First-principles data

W on Zn's site with added H near the interface of amorphous HfO2 on amorphous InGaZn4O7, 0.3 Å into the amorphous HfO2 from interface 1 | TASK (remark: one site in one model; shallow levels aren't counted; the passivant doesn't stay bonded at the defect; includes a wider rearrangement of the stack) | lowest-formation-energy charge state with the Fermi level at the valence band edge of amorphous InGaZn4O7 5 e | stable charge q with the Fermi energy at the amorphous InGaZn4O7 conduction-band edge 4 e